Simulation summary

r²SCAN run on monoclinic hafnium oxide, substitutional carbon on the oxygen site adjacent to substitutional carbon on the oxygen site, charge state +2, at the O site coordinated by 3 Hf at 2.04–2.14 Å (remark: such values missed their lab check, which had only other elements; the frozen core may make Hf's shifts 10 to 20% too large) finished: initial-state Hf 4f core-level binding energy shift relative to the pristine crystal for an atom 2.3 Å from the defect center = 0.62 eV, initial-state Hf 4f core-level binding energy shift relative to the pristine crystal for an atom 2.8 Å from the defect center = 0.47 eV, initial-state Hf 4f core-level binding energy shift relative to the pristine crystal for an atom 2.9 Å from the defect center = 0.74 eV, initial-state Hf 4f core-level binding energy shift relative to the pristine crystal for an atom 3.0 Å from the defect center = 0.50 eV, initial-state Hf 4f core-level binding energy shift relative to the pristine crystal for an atom 3.3 Å from the defect center = 0.66 eV